Calculated properties

Formula, Symmetry, Functional, Result
orthorhombic Cd2Mg2STeSe2, No. 38, DFT-r2SCAN, volumetric mass density 4.345 g/cm^3; nearest-neighbor distance averaged over all atoms 2.572 Å; unit-cell edge length a 4.304 Å; unit-cell parameter b 8.633 Å; lattice parameter c 12.16 Å; mean separation ⟨d⟩ between selenium and its 4 closest neighbors 2.628 Å
tetragonal Ca2La2Ir intermetallic, No. 123, PET-OMAD-S (machine-learned potential), volume per atom 36.0 Å³ per atom